| compound | symmetry | functional | result |
|---|---|---|---|
| Gd2Si2O7 | P-1 | HSE06, on the structure from r2SCAN | clamped-ion dielectric permittivity ε(∞) 3.25 |
| As1 Mg2 N3 | Cmc21 | r2SCAN | clamped-ion dielectric permittivity ε(∞) 4.40; wavenumber of the lowest optical phonon at the Γ point 190 1/cm; ω_max(Γ) with LO–TO splitting 915 1/cm; average polar-mode frequency ⟨ω⟩ 474 1/cm |
| Zn2As2O7 | C2/c | r2SCAN | clamped-ion dielectric permittivity ε(∞) 3.37; wavenumber of the lowest optical phonon at the Γ point 79 1/cm; ω_max(Γ) with LO–TO splitting 964 1/cm; average polar-mode frequency ⟨ω⟩ 196 1/cm |
| Sr3Ge2O7 | I4/mmm | r2SCANh | clamped-ion dielectric permittivity ε(∞) 3.74; wavenumber of the lowest optical phonon at the Γ point 106 1/cm; ω_max(Γ) with LO–TO splitting 732 1/cm |
| O6 P1 Sr1 V1 | P21/c | r2SCAN | clamped-ion dielectric permittivity ε(∞) 3.46; wavenumber of the lowest optical phonon at the Γ point 61 1/cm; ω_max(Γ) with LO–TO splitting 1168 1/cm |
| brannerite-type zinc metavanadate | - | r2SCAN+U | clamped-ion dielectric permittivity ε(∞) 5.32; wavenumber of the lowest optical phonon at the Γ point 72 1/cm; ω_max(Γ) with LO–TO splitting 985 1/cm; lowest IR-active phonon frequency 72 1/cm; static birefringence 2.165 |
| Ba2 Cu1 O3 | Immm | HSE06, on the structure from r2SCAN+rVV10 | clamped-ion dielectric permittivity ε(∞) 4.56 |
| Ba2OTe | P4/nmm | HSEsol | clamped-ion dielectric permittivity ε(∞) 4.81; wavenumber of the lowest optical phonon at the Γ point 37 1/cm; ω_max(Γ) with LO–TO splitting 444 1/cm |